1. Sr4H4Br3Cl (I4mm): PBEsol birefringence (extraordinary less ordinary index) 0.009
2. CsCl-type ZnY: PBEsol electron-phonon coupling constant λ 0.781, electrons' mean free path at 300 K 1.958 nm
3. half-Heusler LiInSn: PBEsol bulk modulus 39 GPa
4. 3C-SiC, +1% biaxial (001) strain at constant perpendicular cell length: PBEsol (remark: doubtful: the result may have an error that comes from the set-up or the analysis) electron effective mass 0.30 electron masses; vs observed: unstrained SiC (zincblende, F-43m): electron mass = 0.31 m_e
5. hexagonal close-packed Y, +1.5% biaxial strain parallel to (0001): PBEsol strain normal to the (0001) plane -0.855 %
6. ordered Sc0.5In0.5N (P-4m2), -0.5% biaxial strain parallel to (001): PBEsol elastic constant C13 124.1 GPa, elastic constant C33 173.2 GPa, elastic constant C44 60.00 GPa, energy relative to the unstrained cell 0.339 meV/atom, mean in-plane stress, positive in tension -0.649 GPa, Poisson's ratio (Hill average) 0.362
7. TiNi2Ga (Fm-3m), at the lattice parameters of TiNi2Sn: LDA bulk modulus 119 GPa
8. TaGeSi (P4/nmm), at the lattice parameters of WGeSi: r2SCAN density of states within about 0.2 eV of the Fermi level 0.243 states/eV per atom, Drude plasma energy (mean over directions) 5.981 eV, Drude plasma energy (in the basal plane) 6.362 eV, Drude plasma energy (along c) 5.134 eV, resistivity times mean free path, ρλ (mean over directions) 12.73 10⁻¹⁶ Ω m², resistivity times mean free path, ρλ (in the basal plane) 11.56 10⁻¹⁶ Ω m²